CCSD(T)//ωB97X-D3(BJ) predicts that the loss of PF3 from CuCl(PF3) to give CuCl in the gas phase (remark: not checked against measurements) has a bond dissociation energy at 0 K of 1.74 eV.
CCSD(T)//ωB97X-D3(BJ) predicts that the gas-phase dissociation GaMe2(tBu) → GaMe(tBu) + CH3 (remark: not checked against measurements) has a bond dissociation energy at 0 K of 3.21 eV.
ωB97M-V//ωB97X-D3(BJ) gives the gas-phase dissociation Mo(NCMe)2 → Mo(NCMe) + MeCN (NCMe: acetonitrile) (remark: not checked against measurements) a bond dissociation energy at 0 K of 1.71 eV.
r2SCAN-D4//ωB97X-D3(BJ) gives the gas-phase dissociation CoH(iPr-amd) → Co(iPr-amd) + H (iPr-amd: N,N'-diisopropylacetamidinato) (remark: not checked against measurements) a bond dissociation energy at 0 K of 3.03 eV.
B2GP-PLYP-D3(BJ)//ωB97X-D3(BJ) predicts that the gas-phase dissociation MnCp(CO)(SMe2) → MnCp(CO) + Me2S (remark: not checked against measurements; spin-contaminated) has a bond dissociation energy at 0 K of 0.81 eV.
CCSD(T)//ωB97X-D3(BJ) gives the gas-phase dissociation SbCl3(NHMe2) → SbCl2(NHMe2) + Cl (remark: not checked against measurements) a bond dissociation energy at 0 K of 3.51 eV.
PBE0-D3(BJ)//ωB97X-D3(BJ) gives the gas-phase dissociation La(NH2)(OiPr)2 → La(NH2)(OiPr) + OiPr (remark: not checked against measurements) a bond dissociation energy at 0 K of 4.54 eV.
ωB97M-V//ωB97X-D3(BJ) predicts that the gas-phase dissociation Hf(OMe)3(OSiMe3) → Hf(OMe)2(OSiMe3) + OCH3 (remark: not checked against measurements) has a bond dissociation energy at 0 K of 5.14 eV.
r2SCAN-D4//ωB97X-D3(BJ) predicts that the gas-phase dissociation MoCl5(OSiMe3) → MoCl5 + OSiMe3 (remark: not checked against measurements) has a bond dissociation energy at 0 K of 2.76 eV.
B2GP-PLYP-D3(BJ)//ωB97X-D3(BJ) gives the gas-phase dissociation SbH2(OtBu) → SbH(OtBu) + H (remark: not checked against measurements) a bond dissociation energy at 0 K of 2.61 eV.
r2SCAN-D4//ωB97X-D3(BJ) gives the gas-phase dissociation SeMe(NHtBu) → Se(NHtBu) + CH3 (remark: not checked against measurements) a bond dissociation energy at 0 K of 2.04 eV.
ωB97M-V//ωB97X-D3(BJ) gives the gas-phase dissociation SbMe2(NEtMe) → SbMe2 + NEtMe (remark: not checked against measurements) a bond dissociation energy at 0 K of 2.19 eV.
CCSD(T)//ωB97X-D3(BJ) gives the gas-phase dissociation LaCl2(NHtBu) → LaCl(NHtBu) + Cl (remark: not checked against measurements) a bond dissociation energy at 0 K of 5.28 eV.